Calculated properties

Crystal; Space group; System; Method; Remark; Result
ZrP2S8; P-4n2; -; r2SCAN+rVV10; -; "Bader partial charge averaged over Zr sites 2.09 e; Bader partial charge averaged over P sites 1.62 e; Bader partial charge averaged over S sites -0.67 e"
Ca2Ir2Ga3Al; Cm; -; DFT-r2SCAN; -; "electron occupation of the 5d subshell per iridium atom 8.3; normalized first moment of the occupied Ir 5d projected density of states about EF -2.73 eV; electron occupation of the 4s subshell per gallium atom 1.2; normalized first moment of the occupied Ga 4s projected density of states about EF -6.55 eV; electron occupation of the 4p subshell per gallium atom 2.3; normalized first moment of the occupied Ga 4p projected density of states about EF -3.05 eV"
RhPt2; Cmcm; -; DFT-r2SCAN; -; electronic DOS at the Fermi energy 1.28 per eV per atom
HgTcO4F; C2/m; -; r2SCAN+rVV10; -; "hole DOS mass mdh 3.2 m_e; 300 K effective density of valence-band states NV 1.5e+20 per cm³; ΔE(VB1–VB2) 0.27 eV"
K3BiAs6Se12; P-3; -; r2SCAN+rVV10; -; "E_hull 0.0 meV atom⁻¹; cohesive energy per atom 3.05 eV/atom; D_calc 4.56 g/cc; E_form (SOC) -0.491 eV/atom"
Cs2KU2Si4O14; P2/m; -; r2SCAN+U; -; "electron occupation of the 5p subshell per cesium atom 5.9; occupied Cs 5p band center relative to the valence band maximum -8.96 eV; electron occupation of the 3p subshell per potassium atom 6.0; occupied K 3p band center relative to the valence band maximum -13.63 eV; electron occupation of the 6d subshell per uranium atom 1.5; occupied U 6d band center relative to the valence band maximum -5.17 eV"
Nd4GaSbS9; Aea2; -; DFT-r2SCAN; -; "Sb quadrupolar coupling magnitude 343 MHz; position of the highest-frequency peak in the antimony NQR spectrum 95.6 MHz"
LaZr9O20; P1; -; r2SCAN shifted to the HSE06 gap; -; "theoretical offset of the absorption onset above the band gap 0.09 eV; direct absorption onset at α = 10 μm⁻¹ 6.13 eV; direct-transition absorption coefficient α(589 nm) 0.00 per μm; ideal solar cell efficiency η (thickness L = 0.5 μm, direct absorption) 13.8 %"
Ca3Cr2Si4O14; C2/c; -; DFT-HSE06; -; maximum magnitude of the atomic-sphere moment μ(Cr) 2.37 μ_B
Rb2AgPuCl6; I4/m; -; r2SCAN+rVV10 shifted to the HSE06 gap; -; "real part of the refractive index at 589 nm with the electric field perpendicular to c 1.72; refractive index n in the crystallographic c direction at λ = 589 nm 1.73"
ZrAu5; P-62m; -; DFT-r2SCAN; -; "plasma frequency ωp 5.15 eV; square root of the mean-square Fermi velocity 5.14 ×10⁵ m/s; product of electrical resistivity ρ and carrier mean free path λ 11.3 ×10⁻¹⁶ Ω m²; minimum unscreened plasma frequency 5.12 eV; maximum plasma frequency 5.20 eV; ρ0λ along the best axis 10.3 ×10⁻¹⁶ Ω m²"
C15H11ClO2; P-1; -; DFT-HSE06; -; theoretical electronic band gap 3.66 eV
Ba3Zn2NpO9; P-3m1; -; DFT-r2SCAN; -; "Bader partial charge averaged over Ba sites 1.60 e; Bader partial charge averaged over Zn sites 1.40 e; Bader partial charge averaged over Np sites 2.82 e; Bader partial charge averaged over O sites -1.16 e"
Sr3Pt2Al9; Immm; -; DFT-r2SCAN; -; "interband imaginary permittivity ε″ at 0.5 eV 66; interband imaginary permittivity ε″ at 0.75 eV 37; interband imaginary permittivity ε″ at 1 eV 27; interband imaginary permittivity ε″ at 1.25 eV 24; interband imaginary permittivity ε″ at 1.5 eV 24; interband imaginary permittivity ε″ at 2 eV 17"
Cu2SbBr6; C2/m; -; r2SCAN+rVV10; -; copper site moment 0.30 μ_B
ScFeRu; Imma; -; DFT-r2SCAN; -; "CIELAB lightness L* 82; CIELAB a* (+ red, − green) 0.00; CIELAB b* 3; chroma in the CIE L*a*b* colour space 3"
Cs2RuBr6; Fm-3m; 99Ru Mössbauer spectrum; r2SCAN+rVV10; -; "Ru isomer shift relative to Ru metal -0.47 mm/s; ruthenium nuclear quadrupole coupling e²Qq 1.60 mm/s; main component Vzz of the EFG tensor at Ru 20.6 ×10²¹ V/m²; asymmetry parameter of the electric field gradient at Ru 0.01"
BaPdZnIn2; P4/nmm; -; DFT-r2SCAN; -; "Pd quadrupolar coupling magnitude 51.4 MHz; position of the highest-frequency peak in the palladium NQR spectrum 15.4 MHz; main component Vzz of the EFG tensor at Zn -1.76 ×10²¹ V/m²; asymmetry parameter of the electric field gradient at Zn 0.00; Zn quadrupolar coupling magnitude 5.18 MHz; position of the highest-frequency peak in the zinc NQR spectrum 1.55 MHz"
Cs2TaI4Cl2; C2/m; -; r2SCAN+rVV10; -; "electron effective mass along a direction 13° from [100] 3.1 m_e; conduction-band effective mass at 13° from the normal to the (001) plane 4.8 m_e; me*[010] 8.2 m_e"
Cs3RbNa2As2; P3m1; -; r2SCAN+rVV10; -; "electron eff. mass (ab plane) 0.17 m_e; electron effective mass along the c axis 0.25 m_e"
NbV6Mo5; Cmmm; -; DFT-r2SCAN; metallic, and in good metals electrons carry most of the heat; "K/G 4.98; longitudinal sound velocity vL 5.83 km/s; S-wave velocity VS 2.32 km/s; vm 2.63 km/s; Debye characteristic temperature 321 K; minimum phonon thermal conductivity 0.98 W m⁻¹ K⁻¹"
FeNi5Rh4; C2/m; -; DFT-r2SCAN; -; theoretical electronic band gap 0.00 eV
Ta3C; R-3m; -; DFT-r2SCAN; -; "electron occupation of the 5d subshell per tantalum atom 3.9; normalized first moment of the occupied Ta 5d projected density of states about EF -2.58 eV; electron occupation of the 2p subshell per carbon atom 3.3; normalized first moment of the occupied C 2p projected density of states about EF -4.87 eV"
KNaGe2Cl6; C2/c; -; r2SCAN+rVV10; -; "main component Vzz of the EFG tensor at K -0.48 ×10²¹ V/m²; asymmetry parameter of the electric field gradient at K 0.08; K quadrupolar coupling magnitude 0.700 MHz; position of the highest-frequency peak in the potassium NQR spectrum 0.350 MHz; main component Vzz of the EFG tensor at Na 0.67 ×10²¹ V/m²; asymmetry parameter of the electric field gradient at Na 0.86"